r2SCAN+SOC gives BaSr2Ca2Mg in I-4m2 a formation energy of 0.00 eV/atom. MACE-MPA-0 (machine-learned potential) predicts that Rb2LiScCl6 in Fm-3m has a formation energy of -2.16 eV/atom. GGA-PBEsol predicts that rhombohedral Ba2CoIn in R3m has a formation energy of 0.03 eV/atom. r2SCAN+SOC gives tetragonal CsCdAs in P4/nmm (remark: doubtful: it includes the strain energy of another functional's geometry) a formation energy of -0.56 eV/atom. rVV10 predicts that trigonal MnNiPdO6 in P312 has a formation energy of -1.03 eV/atom. r2SCAN+D3(BJ) predicts that monoclinic ScBrI2 in Cm has a formation energy of -1.64 eV/atom. HSE gives Ca2Cu4Se3S in Cm a formation energy of -1.05 eV/atom. LDA predicts that triclinic Mg2Au4SeS7 in P1 (remark: doubtful: it includes the strain energy of another functional's geometry) has a formation energy of -0.51 eV/atom.